First-principles data

When CuMgZnAlS₄ in I4̄, #82 is calculated with r2SCAN+D3(BJ)-ATM, the E_f is -1.19 eV per atom.